DFT results

- HfZrO4 (space group P21), Au on Zr's site, an ordered alloy: DD-RSH-CAM distance from the Au atom to its nearest neighbour, O (charge +1) 1.97 Å, displacement of the Au atom from the lattice site (charge +1) 0.34 Å, distance from the Au atom to its nearest neighbour, O (charge 0) 1.98 Å, displacement of the Au atom from the lattice site (charge 0) 0.29 Å, distance from the Au atom to its nearest neighbour, O (charge -1) 1.97 Å, displacement of the Au atom from the lattice site (charge -1) 0.26 Å
- romarchite (SnO), Au_{Sn}: r²SCAN+rVV10 distance from the Au atom to its nearest neighbour, O (charge -1) 2.89 Å, displacement of the Au atom from the lattice site (charge -1) 0.87 Å, distance from the Au atom to its nearest neighbour, O (charge -2) 2.97 Å, displacement of the Au atom from the lattice site (charge -2) 0.90 Å
- bixbyite In2O3, Au_{i}: hybrid DFT (HSE06) distance from the Au atom to its nearest neighbour, O (charge +4) 2.01 Å, distance from the Au atom to its nearest neighbour, O (charge +3) 2.02 Å, distance from the Au atom to its nearest neighbour, O (charge +2) 2.01 Å, distance from the Au atom to its nearest neighbour, O (charge +1) 2.01 Å
- ZnInGaO4 (space group R3m), Au_{In}: hybrid DFT (HSE06) distance from the Au atom to its nearest neighbour, O (charge +2) 2.01 Å, displacement of the Au atom from the lattice site (charge +2) 0.02 Å, distance from the Au atom to its nearest neighbour, O (charge +1) 2.02 Å, displacement of the Au atom from the lattice site (charge +1) 0.01 Å, distance from the Au atom to its nearest neighbour, O (charge 0) 2.03 Å, displacement of the Au atom from the lattice site (charge 0) 0.02 Å
- HfO2 (space group P42/nmc), Au_{Hf}: DFT (r2SCAN) (remark: this charge state isn't settled) distance from the Au atom to its nearest neighbour, O (charge -2) 2.12 Å, displacement of the Au atom from the lattice site (charge -2) 0.24 Å, distance from the Au atom to its nearest neighbour, O (charge -3) 2.40 Å, displacement of the Au atom from the lattice site (charge -3) 0.03 Å
- rhombohedral LaAlO3 (space group R-3c), Au_{Al}: hybrid DFT (HSE06) (remark: this charge state isn't settled) distance from the Au atom to its nearest neighbour, O (charge +2) 1.95 Å, displacement of the Au atom from the lattice site (charge +2) 0.00 Å, distance from the Au atom to its nearest neighbour, O (charge +1) 1.97 Å, displacement of the Au atom from the lattice site (charge +1) 0.00 Å, distance from the Au atom to its nearest neighbour, O (charge 0) 2.08 Å, displacement of the Au atom from the lattice site (charge 0) 0.00 Å
- α-Ga2O3 (space group R-3c), Au_{Ga}: DD-RSH-CAM distance from the Au atom to its nearest neighbour, O (charge +2) 1.97 Å, displacement of the Au atom from the lattice site (charge +2) 0.16 Å, distance from the Au atom to its nearest neighbour, O (charge +1) 1.99 Å, displacement of the Au atom from the lattice site (charge +1) 0.11 Å, distance from the Au atom to its nearest neighbour, O (charge 0) 2.10 Å, displacement of the Au atom from the lattice site (charge 0) 0.01 Å